Calculated properties

With r²SCAN, we obtain for a-SiOₓ, x = 1.75, with a single Mo interstitial (q = +1, ensemble mean over amorphous models, lowest-energy site in each) (remark: this method missed its lab check; the glass is a bond-switching model) a shortest Mo–X distance (X = any atom) of 2.21 Å.